Calculated properties

BiRuAl2O6 (R3, no. 146) | r2SCAN (remark: doubtful: it includes the strain energy of another functional's geometry) | formation energy: -2.09 eV per atom
MgCdHgTe3 (P3m1, no. 156) | PBEsol | formation energy: -0.44 eV per atom
Ta3V3GaGe (R3, no. 146) | PET-MAD-S 1.6 (machine-learned potential) | formation energy: -0.23 eV per atom
NaBaTiBiO6 (F-43m) | SevenNet-0 (machine-learned potential) | formation energy: -2.09 eV per atom
NbV (Pm-3m) | PET-OMat-S (machine-learned potential) | formation energy: 0.06 eV per atom
ordered Na0.8Li0.2Br (I4/mmm, no. 139) | PBE | formation energy: -1.63 eV per atom
Sc2CO5 (Imm2, no. 44) | PBE+D3(BJ) | formation energy: -2.50 eV per atom
ordered Ge0.25Si0.75C (R3m, no. 160) | SCAN (remark: doubtful: it includes the strain energy of another functional's geometry) | formation energy: 0.64 eV per atom
Ge2SnSiO8 (Pmmm, no. 47) | r2SCAN | formation energy: -2.00 eV per atom
PdNi3Ge4 (Pm, no. 6) | PBEsol | formation energy: -0.39 eV per atom
SnGeCO (P3m1, no. 156) | SevenNet-0 (machine-learned potential) | formation energy: 0.06 eV per atom
ZrCrN2 (P-6m2, no. 187) | r2SCAN+rVV10 | formation energy: -1.09 eV per atom